First-principles data

Calculations on In<sub>7</sub>GaP<sub>5</sub>Sb<sub>3</sub> (space group R3m, #160) with r2SCAN+rVV10+SOC (remark: doubtful: it includes the strain energy of another functional's geometry) yield a formation energy of -0.26 eV per atom.

With optB88-vdW, we obtain for arsenic pentaselenide (space group C2/m, #12) (remark: doubtful: it includes the strain energy of another functional's geometry) a formation energy of -0.02 eV per atom.

With r2SCAN, we obtain for Ca2Pd2Sn3Ge (space group Cm) a formation energy of -0.66 eV per atom.

Calculations on Ta<sub>4</sub>FeIr<sub>3</sub> (space group I4/mmm, #139) with SevenNet-0 (machine-learned potential) yield a formation energy of -0.43 eV per atom.

With PET-MAD-S 1.6 (machine-learned potential), we obtain for Cu<sub>2</sub>ZnSnSSe<sub>3</sub> (space group P1, #1) a formation energy of -0.51 eV per atom.

With MACE-MPA-0 (machine-learned potential), we obtain for TiV<sub>3</sub>Si<sub>2</sub>C<sub>6</sub> (space group P3m1, #156) a formation energy of -0.03 eV per atom.

With r2SCAN, we obtain for Hf<sub>2</sub>MoCo<sub>6</sub>Al<sub>3</sub> (space group P4/mmm, #123) (remark: doubtful: it includes the strain energy of another functional's geometry) a formation energy of -0.34 eV per atom.

Calculations on ZrTaNbMoS8 (space group Pmm2) with HSE06+D3(BJ) yield a formation energy of -1.27 eV per atom.